First-principles data

Co2NbZr (space group P2_1/m), (100) surface, outermost layer ZrNb, subsurface 2 Co; r²SCAN; tensile surface stress averaged over directions 2.0 N/m
AlHo2 (space group Pnma), (101) surface, outermost layer Al, subsurface Ho and 2 Ho; r²SCAN; tensile surface stress averaged over directions 0.7 N/m